Computed values

| Crystal | Space group | Case | Functional | Longest distance from Mg to its first shell of neighbours [Å] | Strain normal to the (001) plane [%] |
|---|---|---|---|---|---|
| MgZn6O7 | Imm2 | +2% biaxial strain in the (001) plane | PBE | 1.996 | -3.068 |
| MgZn2HgSe4 | Pmm2 | -0.5% biaxial strain in the (001) plane | PBE | 2.585 | 0.611 |